Calculated properties

DD-r2SCANH run on LuO2 (C2/m) finished: calculated band gap = 7.1 eV
DFT-PBEsol run on SrAu2Si2 (I4/mmm) finished: density of electronic states g(E) within roughly 0.2 eV on either side of the Fermi level = 0.308 states/eV per atom
DFT-r2SCAN run on NaLiZrSe3 (C2/m), -1.6% biaxial strain in the (001) plane (remark: without LO-TO splitting) finished: maximum zone-center phonon frequency (no LO-TO splitting) = 286 1/cm
DFT-r2SCAN run on CsK2BiF6 (R3), at 3 gigapascals finished: static dielectric constant ε0 = 6
DFT-r2SCAN run on PtPd5 (P-6m2), in the PtAg5 lattice finished: mean NN distance = 2.850 Å, mean bond length between the Pd site and its 12 nearest neighbours = 2.876 Å
DFT-HSE06 run on CrPt3 (Pm-3m), on the lattice of CrAu3 finished: density of electronic states g(E) within roughly 0.2 eV on either side of the Fermi level = 0.976 states/eV per atom, spin polarisation in the vicinity of the Fermi level = 64.49 %, highest spin magnetic moment among all atomic sites = 3.846 Bohr magnetons; vs measured: unstrained CrPt3 (Pm-3m): ordered moment = 2.22 μB (for Cr, 300 K, ordered alloy)
r2SCAN+rVV10 run on Pd3Sn (I4/mmm), in the Ni3Sn lattice finished: calculated band gap = 0.0 eV
DFT-r2SCAN run on Zr2S (P6_3/mmc), under uniaxial strain of +1.5% in the [0001] direction, other dimensions fixed finished: density of electronic states g(E) within roughly 0.2 eV on either side of the Fermi level = 0.422 states/eV per atom, strain energy per atom = 3.833 meV per atom, longitudinal stress in uniaxial tension (+) or compression (−) = 3.852 GPa